Calculated properties

Q: What does MACE-MPA-0 (machine-learned potential) give for AuLaSO₂ in P2₁ ((001) biaxial strain, ε = -1.2%) (remark: doubtful: this method may have relaxed the cell to another structure than the given one)?
A: The average volume per atom is 19.7 Å3/atom.

Q: What does hybrid DFT (HSE06) give for AlRuY in P-62m?
A: The E_f is -0.63 eV per atom.

Task: estimate the SCAN result for La3SnO in Pm-3m.
Answer: average volume per atom 25.6 Å3/atom

Task: estimate the DFT (PBEsol) result for HgCd₂MgSe₄ in I-42m.
Answer: E_f -0.63 eV per atom

Q: What does WC give for CuSc₃Y₃Si₂ in P-62m?
A: The E_f is -0.50 eV per atom.

Q: What does DFT (LDA) give for Rb2BiIO6 in Fm-3m?
A: The average volume per atom is 15.1 Å3/atom.

Q: What does DFT (PBEsol) give for ScPtCo4 in F-43m?
A: The electronic DOS in a window of about ±0.2 eV centered on the Fermi energy is 1.246 states/eV per atom, the spin polarization near E_F is -76.36 %, the G_VRH is 83.15 GPa, the Young's modulus E in the Hill approximation is 219.5 GPa, the C11 is 301.9 GPa and the C12 is 154.0 GPa.

Task: estimate the SevenNet-0 (machine-learned potential) result for TaV4CN4 in P3m1.
Answer: bulk modulus B 306 GPa

Q: What does RPA@r²SCAN give for TaSi₄C₄Sn in P3m1 (remark: doubtful: it includes the strain energy of another functional's geometry)?
A: The E_f is 0.12 eV per atom.

Q: What does DFT (LDA) give for IrMnHf₂ in Fm-3m?
A: The calculated bandgap energy is 0.00 eV.

Q: What does r²SCAN+SOC give for InTiSb in P4/nmm?
A: The electronic DOS in a window of about ±0.2 eV centered on the Fermi energy is 0.830 states/eV per atom.

Task: estimate the PET-OMAD-S (machine-learned potential) result for B2 GaCo.
Answer: longitudinal wave velocity of the polycrystalline aggregate 5.310 km s⁻¹, speed of sound (shear waves, polycrystal) 2.559 km s⁻¹ and elastic-constant Debye temperature T_D 379.9 K